Simulation summary

crystal	case	theory	remark	no. of slab bonds still broken at the end
GaN(0001) with an Cl to top-Ga ratio of 3:4	one impact of a neutral 15 eV Ar atom, polar angle 0°, aim offset 0.1 Å from the middle of the largest open gap between the top atoms, incoming line 0.89 Å from Ga (0.1 Å below top) and 0.96 Å from N (0.7 Å below top), 0 K substrate	r2SCAN molecular dynamics	not checked against measurements; one trajectory, not a mean	0.00